Relaxed structures from a DFT study of H2 adsorbed on Si-terminated NiSi2(111) precovered with 15.6 Si per nm²

They can include metastable forms and reference structures, such as a clean host or a free molecule. Learned potentials proposed many of the starting structures, and made any amorphous part.

A slab (H2Ni36Si90), relaxed in rev-vdW-DF2 with the first 54 atoms held:
128
Lattice="11.5344 0 0 -5.7672 9.9891 0 0 0 30" pbc="T T F"
Si 0 2.22 6
Si 3.845 2.22 6
Si 7.69 2.22 6
Si -1.922 5.55 6
Si 1.922 5.55 6
Si 5.767 5.55 6
Si -3.845 8.879 6
Si 0 8.879 6
Si 3.845 8.879 6
Ni 1.922 1.11 6.785
Ni 5.767 1.11 6.785
Ni 9.612 1.11 6.785
Ni 0 4.44 6.785
Ni 3.845 4.44 6.785
Ni 7.69 4.44 6.785
Ni -1.922 7.769 6.785
Ni 1.922 7.769 6.785
Ni 5.767 7.769 6.785
Si 0 0 7.57
Si 3.845 0 7.57
Si 7.69 0 7.57
Si -1.922 3.33 7.57
Si 1.922 3.33 7.57
Si 5.767 3.33 7.57
Si -3.845 6.659 7.57
Si 0 6.659 7.57
Si 3.845 6.659 7.57
Si 1.922 1.11 9.139
Si 5.767 1.11 9.139
Si 9.612 1.11 9.139
Si 0 4.44 9.139
Si 3.845 4.44 9.139
Si 7.69 4.44 9.139
Si -1.922 7.769 9.139
Si 1.922 7.769 9.139
Si 5.767 7.769 9.139
Ni 0 0 9.924
Ni 3.845 0 9.924
Ni 7.69 0 9.924
Ni -1.922 3.33 9.924
Ni 1.922 3.33 9.924
Ni 5.767 3.33 9.924
Ni -3.845 6.659 9.924
Ni 0 6.659 9.924
Ni 3.845 6.659 9.924
Si 0 2.22 10.709
Si 3.845 2.22 10.709
Si 7.69 2.22 10.709
Si -1.922 5.55 10.709
Si 1.922 5.55 10.709
Si 5.767 5.55 10.709
Si -3.845 8.879 10.709
Si 0 8.879 10.709
Si 3.845 8.879 10.709
Si -1.9 3.317 12.277
Si 1.945 3.317 12.277
Si 5.79 3.317 12.278
Si -3.822 6.646 12.277
Si 0.022 6.646 12.277
Si 3.867 6.646 12.277
Si -5.745 9.976 12.277
Si -1.9 9.976 12.277
Si 1.945 9.976 12.277
Ni 0.022 2.207 13.067
Ni 3.867 2.207 13.067
Ni 7.712 2.207 13.067
Ni -1.9 5.537 13.067
Ni 1.944 5.537 13.066
Ni 5.789 5.537 13.067
Ni -3.823 8.866 13.067
Ni 0.022 8.866 13.066
Ni 3.867 8.866 13.066
Si 1.945 1.097 13.863
Si 5.79 1.096 13.863
Si 9.634 1.097 13.863
Si 0.023 4.427 13.863
Si 3.867 4.426 13.863
Si 7.712 4.427 13.863
Si -1.9 7.756 13.863
Si 1.945 7.756 13.864
Si 5.79 7.756 13.863
Si 0.039 2.197 15.418
Si 3.883 2.197 15.418
Si 7.728 2.197 15.419
Si -1.884 5.527 15.419
Si 1.961 5.527 15.418
Si 5.806 5.527 15.419
Si -3.806 8.857 15.418
Si 0.039 8.856 15.418
Si 3.883 8.857 15.418
Ni 1.968 1.083 16.225
Ni 5.813 1.083 16.225
Ni 9.658 1.083 16.225
Ni 0.046 4.413 16.225
Ni 3.89 4.413 16.225
Ni 7.735 4.413 16.225
Ni -1.876 7.743 16.225
Ni 1.968 7.743 16.226
Ni 5.813 7.743 16.225
Si -1.88 3.305 16.968
Si 1.964 3.305 16.97
Si 5.809 3.305 16.969
Si -3.803 6.635 16.969
Si 0.042 6.635 16.97
Si 3.887 6.635 16.97
Si -5.725 9.965 16.97
Si -1.88 9.965 16.97
Si 1.964 9.964 16.97
Si 1.874 1.137 18.638
Si 5.719 1.135 18.637
Si 9.564 1.135 18.638
Si -0.046 4.468 18.638
Si 3.795 4.468 18.638
Si 7.641 4.467 18.638
Si -1.969 7.797 18.638
Si 1.874 7.796 18.639
Si 5.718 7.797 18.638
Si 3.8 0.025 19.592
Si 7.645 0.025 19.593
Si 11.49 0.025 19.592
Si 1.878 3.354 19.592
Si 5.721 3.353 19.585
Si 9.569 3.353 19.585
Si -0.044 6.684 19.593
Si 3.8 6.684 19.593
Si 7.645 6.686 19.587
H 7.919 4.232 22.597
H 7.64 4.399 23.274

A slab (H2Ni36Si90), relaxed in rev-vdW-DF2 with the first 54 atoms held:
128
Lattice="11.5344 0 0 -5.7672 9.9891 0 0 0 30" pbc="T T F"
Si 0 2.22 6
Si 3.845 2.22 6
Si 7.69 2.22 6
Si -1.922 5.55 6
Si 1.922 5.55 6
Si 5.767 5.55 6
Si -3.845 8.879 6
Si 0 8.879 6
Si 3.845 8.879 6
Ni 1.922 1.11 6.785
Ni 5.767 1.11 6.785
Ni 9.612 1.11 6.785
Ni 0 4.44 6.785
Ni 3.845 4.44 6.785
Ni 7.69 4.44 6.785
Ni -1.922 7.769 6.785
Ni 1.922 7.769 6.785
Ni 5.767 7.769 6.785
Si 0 0 7.57
Si 3.845 0 7.57
Si 7.69 0 7.57
Si -1.922 3.33 7.57
Si 1.922 3.33 7.57
Si 5.767 3.33 7.57
Si -3.845 6.659 7.57
Si 0 6.659 7.57
Si 3.845 6.659 7.57
Si 1.922 1.11 9.139
Si 5.767 1.11 9.139
Si 9.612 1.11 9.139
Si 0 4.44 9.139
Si 3.845 4.44 9.139
Si 7.69 4.44 9.139
Si -1.922 7.769 9.139
Si 1.922 7.769 9.139
Si 5.767 7.769 9.139
Ni 0 0 9.924
Ni 3.845 0 9.924
Ni 7.69 0 9.924
Ni -1.922 3.33 9.924
Ni 1.922 3.33 9.924
Ni 5.767 3.33 9.924
Ni -3.845 6.659 9.924
Ni 0 6.659 9.924
Ni 3.845 6.659 9.924
Si 0 2.22 10.709
Si 3.845 2.22 10.709
Si 7.69 2.22 10.709
Si -1.922 5.55 10.709
Si 1.922 5.55 10.709
Si 5.767 5.55 10.709
Si -3.845 8.879 10.709
Si 0 8.879 10.709
Si 3.845 8.879 10.709
Si -1.899 3.316 12.278
Si 1.945 3.317 12.277
Si 5.79 3.316 12.278
Si -3.822 6.646 12.278
Si 0.023 6.646 12.277
Si 3.868 6.646 12.277
Si -5.744 9.976 12.277
Si -1.899 9.976 12.277
Si 1.946 9.976 12.277
Ni 0.023 2.207 13.067
Ni 3.868 2.207 13.067
Ni 7.712 2.207 13.067
Ni -1.9 5.536 13.067
Ni 1.945 5.537 13.066
Ni 5.79 5.536 13.067
Ni -3.822 8.866 13.067
Ni 0.023 8.866 13.066
Ni 3.867 8.866 13.066
Si 1.945 1.097 13.863
Si 5.79 1.096 13.863
Si 9.635 1.096 13.864
Si 0.023 4.426 13.864
Si 3.868 4.426 13.863
Si 7.713 4.426 13.864
Si -1.899 7.756 13.863
Si 1.946 7.756 13.864
Si 5.79 7.756 13.863
Si 0.039 2.197 15.418
Si 3.885 2.197 15.418
Si 7.729 2.197 15.419
Si -1.883 5.527 15.419
Si 1.962 5.527 15.418
Si 5.807 5.527 15.419
Si -3.805 8.856 15.418
Si 0.04 8.856 15.418
Si 3.884 8.857 15.418
Ni 1.969 1.083 16.225
Ni 5.814 1.082 16.224
Ni 9.659 1.083 16.226
Ni 0.047 4.413 16.226
Ni 3.891 4.413 16.225
Ni 7.736 4.413 16.226
Ni -1.875 7.743 16.224
Ni 1.969 7.742 16.227
Ni 5.814 7.743 16.225
Si -1.879 3.305 16.97
Si 1.965 3.305 16.97
Si 5.81 3.305 16.969
Si -3.802 6.635 16.969
Si 0.043 6.635 16.971
Si 3.888 6.635 16.97
Si -5.724 9.964 16.97
Si -1.879 9.964 16.97
Si 1.965 9.964 16.971
Si 1.876 1.137 18.638
Si 5.721 1.135 18.637
Si 9.565 1.135 18.638
Si -0.045 4.468 18.638
Si 3.796 4.468 18.638
Si 7.643 4.466 18.639
Si -1.967 7.797 18.637
Si 1.876 7.796 18.64
Si 5.719 7.797 18.637
Si 3.802 0.025 19.592
Si 7.647 0.025 19.594
Si 11.492 0.025 19.592
Si 1.88 3.354 19.593
Si 5.723 3.353 19.586
Si 9.571 3.353 19.587
Si -0.042 6.684 19.593
Si 3.802 6.684 19.593
Si 7.647 6.686 19.584
H 8.014 4.332 22.642
H 7.535 4.542 23.182

A slab (H2Ni36Si90), relaxed in rev-vdW-DF2 with the first 54 atoms held:
128
Lattice="11.5344 0 0 -5.7672 9.9891 0 0 0 30" pbc="T T F"
Si 0 2.22 6
Si 3.845 2.22 6
Si 7.69 2.22 6
Si -1.922 5.55 6
Si 1.922 5.55 6
Si 5.767 5.55 6
Si -3.845 8.879 6
Si 0 8.879 6
Si 3.845 8.879 6
Ni 1.922 1.11 6.785
Ni 5.767 1.11 6.785
Ni 9.612 1.11 6.785
Ni 0 4.44 6.785
Ni 3.845 4.44 6.785
Ni 7.69 4.44 6.785
Ni -1.922 7.769 6.785
Ni 1.922 7.769 6.785
Ni 5.767 7.769 6.785
Si 0 0 7.57
Si 3.845 0 7.57
Si 7.69 0 7.57
Si -1.922 3.33 7.57
Si 1.922 3.33 7.57
Si 5.767 3.33 7.57
Si -3.845 6.659 7.57
Si 0 6.659 7.57
Si 3.845 6.659 7.57
Si 1.922 1.11 9.139
Si 5.767 1.11 9.139
Si 9.612 1.11 9.139
Si 0 4.44 9.139
Si 3.845 4.44 9.139
Si 7.69 4.44 9.139
Si -1.922 7.769 9.139
Si 1.922 7.769 9.139
Si 5.767 7.769 9.139
Ni 0 0 9.924
Ni 3.845 0 9.924
Ni 7.69 0 9.924
Ni -1.922 3.33 9.924
Ni 1.922 3.33 9.924
Ni 5.767 3.33 9.924
Ni -3.845 6.659 9.924
Ni 0 6.659 9.924
Ni 3.845 6.659 9.924
Si 0 2.22 10.709
Si 3.845 2.22 10.709
Si 7.69 2.22 10.709
Si -1.922 5.55 10.709
Si 1.922 5.55 10.709
Si 5.767 5.55 10.709
Si -3.845 8.879 10.709
Si 0 8.879 10.709
Si 3.845 8.879 10.709
Si -1.9 3.317 12.277
Si 1.945 3.317 12.277
Si 5.79 3.317 12.277
Si -3.822 6.646 12.277
Si 0.023 6.646 12.277
Si 3.868 6.646 12.277
Si -5.744 9.976 12.277
Si -1.9 9.976 12.277
Si 1.945 9.976 12.277
Ni 0.023 2.207 13.067
Ni 3.867 2.207 13.067
Ni 7.712 2.207 13.067
Ni -1.9 5.537 13.066
Ni 1.945 5.537 13.067
Ni 5.79 5.537 13.066
Ni -3.822 8.866 13.066
Ni 0.022 8.866 13.067
Ni 3.867 8.866 13.067
Si 1.945 1.096 13.863
Si 5.79 1.097 13.864
Si 9.635 1.097 13.864
Si 0.023 4.427 13.863
Si 3.868 4.427 13.863
Si 7.713 4.426 13.864
Si -1.9 7.756 13.864
Si 1.945 7.756 13.864
Si 5.79 7.756 13.864
Si 0.039 2.197 15.418
Si 3.884 2.197 15.418
Si 7.729 2.197 15.418
Si -1.883 5.527 15.418
Si 1.962 5.527 15.418
Si 5.807 5.527 15.418
Si -3.805 8.856 15.418
Si 0.039 8.857 15.418
Si 3.884 8.857 15.418
Ni 1.969 1.082 16.224
Ni 5.813 1.083 16.226
Ni 9.658 1.083 16.226
Ni 0.046 4.413 16.224
Ni 3.892 4.413 16.224
Ni 7.736 4.413 16.226
Ni -1.876 7.742 16.226
Ni 1.969 7.742 16.226
Ni 5.814 7.743 16.226
Si -1.88 3.305 16.97
Si 1.966 3.305 16.966
Si 5.81 3.305 16.97
Si -3.802 6.635 16.971
Si 0.043 6.635 16.97
Si 3.888 6.635 16.97
Si -5.725 9.964 16.97
Si -1.88 9.964 16.97
Si 1.965 9.964 16.971
Si 1.875 1.134 18.637
Si 5.72 1.138 18.639
Si 9.565 1.138 18.639
Si -0.05 4.469 18.637
Si 3.8 4.469 18.637
Si 7.642 4.467 18.639
Si -1.97 7.797 18.639
Si 1.875 7.797 18.639
Si 5.719 7.797 18.639
Si 3.801 0.025 19.592
Si 7.646 0.026 19.591
Si 11.49 0.025 19.592
Si 1.879 3.355 19.578
Si 5.724 3.355 19.592
Si 9.568 3.355 19.592
Si -0.044 6.685 19.592
Si 3.801 6.685 19.592
Si 7.646 6.685 19.591
H 1.985 3.281 22.975
H 1.934 3.298 23.725

A slab (H2Ni36Si90), relaxed in rev-vdW-DF2 with the first 54 atoms held:
128
Lattice="11.5344 0 0 -5.7672 9.9891 0 0 0 30" pbc="T T F"
Si 0 2.22 6
Si 3.845 2.22 6
Si 7.69 2.22 6
Si -1.922 5.55 6
Si 1.922 5.55 6
Si 5.767 5.55 6
Si -3.845 8.879 6
Si 0 8.879 6
Si 3.845 8.879 6
Ni 1.922 1.11 6.785
Ni 5.767 1.11 6.785
Ni 9.612 1.11 6.785
Ni 0 4.44 6.785
Ni 3.845 4.44 6.785
Ni 7.69 4.44 6.785
Ni -1.922 7.769 6.785
Ni 1.922 7.769 6.785
Ni 5.767 7.769 6.785
Si 0 0 7.57
Si 3.845 0 7.57
Si 7.69 0 7.57
Si -1.922 3.33 7.57
Si 1.922 3.33 7.57
Si 5.767 3.33 7.57
Si -3.845 6.659 7.57
Si 0 6.659 7.57
Si 3.845 6.659 7.57
Si 1.922 1.11 9.139
Si 5.767 1.11 9.139
Si 9.612 1.11 9.139
Si 0 4.44 9.139
Si 3.845 4.44 9.139
Si 7.69 4.44 9.139
Si -1.922 7.769 9.139
Si 1.922 7.769 9.139
Si 5.767 7.769 9.139
Ni 0 0 9.924
Ni 3.845 0 9.924
Ni 7.69 0 9.924
Ni -1.922 3.33 9.924
Ni 1.922 3.33 9.924
Ni 5.767 3.33 9.924
Ni -3.845 6.659 9.924
Ni 0 6.659 9.924
Ni 3.845 6.659 9.924
Si 0 2.22 10.709
Si 3.845 2.22 10.709
Si 7.69 2.22 10.709
Si -1.922 5.55 10.709
Si 1.922 5.55 10.709
Si 5.767 5.55 10.709
Si -3.845 8.879 10.709
Si 0 8.879 10.709
Si 3.845 8.879 10.709
Si -1.9 3.317 12.277
Si 1.945 3.317 12.278
Si 5.79 3.317 12.278
Si -3.822 6.646 12.277
Si 0.023 6.646 12.277
Si 3.868 6.646 12.278
Si -5.744 9.976 12.277
Si -1.9 9.976 12.277
Si 1.945 9.976 12.277
Ni 0.023 2.207 13.067
Ni 3.867 2.207 13.067
Ni 7.712 2.207 13.067
Ni -1.9 5.537 13.066
Ni 1.945 5.537 13.067
Ni 5.789 5.537 13.067
Ni -3.822 8.866 13.066
Ni 0.022 8.866 13.066
Ni 3.867 8.866 13.067
Si 1.945 1.096 13.863
Si 5.79 1.096 13.863
Si 9.635 1.097 13.863
Si 0.022 4.426 13.863
Si 3.868 4.426 13.864
Si 7.713 4.427 13.863
Si -1.9 7.756 13.864
Si 1.945 7.756 13.863
Si 5.79 7.756 13.863
Si 0.039 2.197 15.418
Si 3.884 2.197 15.419
Si 7.729 2.197 15.418
Si -1.883 5.527 15.417
Si 1.962 5.527 15.419
Si 5.806 5.527 15.419
Si -3.805 8.856 15.418
Si 0.039 8.856 15.417
Si 3.884 8.857 15.418
Ni 1.969 1.083 16.225
Ni 5.813 1.082 16.224
Ni 9.658 1.083 16.226
Ni 0.046 4.413 16.225
Ni 3.891 4.413 16.226
Ni 7.737 4.413 16.224
Ni -1.876 7.743 16.226
Ni 1.968 7.743 16.225
Ni 5.814 7.743 16.225
Si -1.88 3.305 16.97
Si 1.964 3.305 16.969
Si 5.811 3.305 16.968
Si -3.802 6.635 16.97
Si 0.042 6.635 16.97
Si 3.887 6.635 16.969
Si -5.725 9.965 16.97
Si -1.88 9.964 16.97
Si 1.965 9.964 16.97
Si 1.876 1.134 18.638
Si 5.72 1.133 18.637
Si 9.565 1.137 18.638
Si -0.05 4.468 18.637
Si 3.797 4.467 18.64
Si 7.645 4.468 18.637
Si -1.97 7.796 18.64
Si 1.873 7.797 18.638
Si 5.722 7.797 18.638
Si 3.801 0.024 19.594
Si 7.646 0.025 19.593
Si 11.491 0.025 19.592
Si 1.876 3.353 19.585
Si 5.727 3.353 19.581
Si 9.569 3.354 19.593
Si -0.044 6.684 19.593
Si 3.801 6.687 19.585
Si 7.646 6.684 19.594
H 4.26 4.268 22.818
H 3.532 4.448 22.873

A slab (H2Ni36Si90), relaxed in rev-vdW-DF2 with the first 54 atoms held:
128
Lattice="11.5344 0 0 -5.7672 9.9891 0 0 0 30" pbc="T T F"
Si 0 2.22 6
Si 3.845 2.22 6
Si 7.69 2.22 6
Si -1.922 5.55 6
Si 1.922 5.55 6
Si 5.767 5.55 6
Si -3.845 8.879 6
Si 0 8.879 6
Si 3.845 8.879 6
Ni 1.922 1.11 6.785
Ni 5.767 1.11 6.785
Ni 9.612 1.11 6.785
Ni 0 4.44 6.785
Ni 3.845 4.44 6.785
Ni 7.69 4.44 6.785
Ni -1.922 7.769 6.785
Ni 1.922 7.769 6.785
Ni 5.767 7.769 6.785
Si 0 0 7.57
Si 3.845 0 7.57
Si 7.69 0 7.57
Si -1.922 3.33 7.57
Si 1.922 3.33 7.57
Si 5.767 3.33 7.57
Si -3.845 6.659 7.57
Si 0 6.659 7.57
Si 3.845 6.659 7.57
Si 1.922 1.11 9.139
Si 5.767 1.11 9.139
Si 9.612 1.11 9.139
Si 0 4.44 9.139
Si 3.845 4.44 9.139
Si 7.69 4.44 9.139
Si -1.922 7.769 9.139
Si 1.922 7.769 9.139
Si 5.767 7.769 9.139
Ni 0 0 9.924
Ni 3.845 0 9.924
Ni 7.69 0 9.924
Ni -1.922 3.33 9.924
Ni 1.922 3.33 9.924
Ni 5.767 3.33 9.924
Ni -3.845 6.659 9.924
Ni 0 6.659 9.924
Ni 3.845 6.659 9.924
Si 0 2.22 10.709
Si 3.845 2.22 10.709
Si 7.69 2.22 10.709
Si -1.922 5.55 10.709
Si 1.922 5.55 10.709
Si 5.767 5.55 10.709
Si -3.845 8.879 10.709
Si 0 8.879 10.709
Si 3.845 8.879 10.709
Si -1.899 3.316 12.277
Si 1.945 3.316 12.277
Si 5.79 3.316 12.277
Si -3.822 6.646 12.278
Si 0.023 6.646 12.277
Si 3.868 6.646 12.278
Si -5.744 9.976 12.277
Si -1.899 9.976 12.277
Si 1.945 9.976 12.277
Ni 0.023 2.207 13.067
Ni 3.868 2.207 13.066
Ni 7.712 2.206 13.066
Ni -1.9 5.537 13.067
Ni 1.945 5.537 13.067
Ni 5.79 5.536 13.067
Ni -3.822 8.866 13.067
Ni 0.023 8.867 13.066
Ni 3.867 8.866 13.067
Si 1.946 1.097 13.863
Si 5.79 1.097 13.864
Si 9.635 1.097 13.863
Si 0.023 4.426 13.863
Si 3.868 4.426 13.863
Si 7.713 4.426 13.863
Si -1.899 7.756 13.863
Si 1.945 7.756 13.863
Si 5.79 7.756 13.863
Si 0.039 2.197 15.418
Si 3.885 2.197 15.418
Si 7.729 2.196 15.418
Si -1.883 5.527 15.418
Si 1.962 5.527 15.418
Si 5.807 5.526 15.419
Si -3.805 8.856 15.419
Si 0.04 8.857 15.417
Si 3.884 8.856 15.419
Ni 1.969 1.083 16.225
Ni 5.814 1.083 16.226
Ni 9.658 1.083 16.225
Ni 0.046 4.413 16.225
Ni 3.891 4.412 16.225
Ni 7.736 4.412 16.224
Ni -1.875 7.743 16.224
Ni 1.969 7.743 16.225
Ni 5.814 7.742 16.225
Si -1.879 3.305 16.97
Si 1.965 3.305 16.97
Si 5.81 3.305 16.97
Si -3.801 6.634 16.968
Si 0.043 6.635 16.97
Si 3.887 6.634 16.969
Si -5.724 9.964 16.969
Si -1.879 9.964 16.97
Si 1.965 9.964 16.971
Si 1.877 1.138 18.638
Si 5.72 1.137 18.639
Si 9.563 1.139 18.638
Si -0.047 4.467 18.638
Si 3.798 4.465 18.638
Si 7.642 4.464 18.637
Si -1.967 7.798 18.637
Si 1.874 7.798 18.638
Si 5.72 7.797 18.638
Si 3.802 0.025 19.593
Si 7.646 0.026 19.593
Si 11.491 0.028 19.586
Si 1.879 3.355 19.592
Si 5.724 3.355 19.593
Si 9.569 3.355 19.593
Si -0.043 6.685 19.592
Si 3.8 6.684 19.586
Si 7.648 6.684 19.582
H 5.816 8.161 22.596
H 5.867 7.713 23.197

A slab (H2Ni36Si90), relaxed in rev-vdW-DF2 with the first 54 atoms held:
128
Lattice="11.5344 0 0 -5.7672 9.9891 0 0 0 30" pbc="T T F"
Si 0 2.22 6
Si 3.845 2.22 6
Si 7.69 2.22 6
Si -1.922 5.55 6
Si 1.922 5.55 6
Si 5.767 5.55 6
Si -3.845 8.879 6
Si 0 8.879 6
Si 3.845 8.879 6
Ni 1.922 1.11 6.785
Ni 5.767 1.11 6.785
Ni 9.612 1.11 6.785
Ni 0 4.44 6.785
Ni 3.845 4.44 6.785
Ni 7.69 4.44 6.785
Ni -1.922 7.769 6.785
Ni 1.922 7.769 6.785
Ni 5.767 7.769 6.785
Si 0 0 7.57
Si 3.845 0 7.57
Si 7.69 0 7.57
Si -1.922 3.33 7.57
Si 1.922 3.33 7.57
Si 5.767 3.33 7.57
Si -3.845 6.659 7.57
Si 0 6.659 7.57
Si 3.845 6.659 7.57
Si 1.922 1.11 9.139
Si 5.767 1.11 9.139
Si 9.612 1.11 9.139
Si 0 4.44 9.139
Si 3.845 4.44 9.139
Si 7.69 4.44 9.139
Si -1.922 7.769 9.139
Si 1.922 7.769 9.139
Si 5.767 7.769 9.139
Ni 0 0 9.924
Ni 3.845 0 9.924
Ni 7.69 0 9.924
Ni -1.922 3.33 9.924
Ni 1.922 3.33 9.924
Ni 5.767 3.33 9.924
Ni -3.845 6.659 9.924
Ni 0 6.659 9.924
Ni 3.845 6.659 9.924
Si 0 2.22 10.709
Si 3.845 2.22 10.709
Si 7.69 2.22 10.709
Si -1.922 5.55 10.709
Si 1.922 5.55 10.709
Si 5.767 5.55 10.709
Si -3.845 8.879 10.709
Si 0 8.879 10.709
Si 3.845 8.879 10.709
Si -1.899 3.317 12.277
Si 1.945 3.317 12.277
Si 5.79 3.317 12.277
Si -3.822 6.646 12.278
Si 0.023 6.646 12.277
Si 3.868 6.646 12.278
Si -5.744 9.976 12.278
Si -1.899 9.976 12.277
Si 1.945 9.976 12.277
Ni 0.023 2.207 13.067
Ni 3.868 2.207 13.066
Ni 7.712 2.207 13.066
Ni -1.9 5.537 13.067
Ni 1.945 5.537 13.067
Ni 5.79 5.537 13.067
Ni -3.822 8.866 13.067
Ni 0.023 8.867 13.066
Ni 3.867 8.866 13.067
Si 1.946 1.097 13.863
Si 5.79 1.097 13.864
Si 9.635 1.097 13.863
Si 0.023 4.426 13.863
Si 3.868 4.426 13.863
Si 7.713 4.426 13.863
Si -1.899 7.756 13.863
Si 1.945 7.756 13.863
Si 5.79 7.756 13.863
Si 0.04 2.197 15.419
Si 3.885 2.197 15.418
Si 7.729 2.197 15.418
Si -1.883 5.527 15.418
Si 1.962 5.527 15.419
Si 5.807 5.527 15.419
Si -3.805 8.857 15.419
Si 0.04 8.857 15.418
Si 3.884 8.856 15.419
Ni 1.97 1.083 16.225
Ni 5.814 1.083 16.226
Ni 9.658 1.083 16.225
Ni 0.046 4.413 16.226
Ni 3.891 4.412 16.225
Ni 7.736 4.412 16.225
Ni -1.875 7.743 16.225
Ni 1.969 7.743 16.225
Ni 5.814 7.742 16.226
Si -1.879 3.305 16.971
Si 1.965 3.305 16.97
Si 5.81 3.305 16.971
Si -3.801 6.634 16.969
Si 0.043 6.635 16.971
Si 3.887 6.634 16.97
Si -5.724 9.965 16.968
Si -1.879 9.965 16.971
Si 1.965 9.964 16.971
Si 1.877 1.139 18.638
Si 5.72 1.138 18.64
Si 9.562 1.139 18.638
Si -0.048 4.468 18.639
Si 3.798 4.466 18.638
Si 7.642 4.465 18.638
Si -1.968 7.799 18.638
Si 1.873 7.798 18.638
Si 5.719 7.797 18.639
Si 3.801 0.026 19.593
Si 7.646 0.026 19.593
Si 11.491 0.029 19.584
Si 1.879 3.356 19.592
Si 5.723 3.355 19.593
Si 9.568 3.356 19.593
Si -0.044 6.685 19.593
Si 3.799 6.684 19.587
Si 7.648 6.684 19.585
H 5.816 8.251 22.606
H 5.823 7.832 23.23
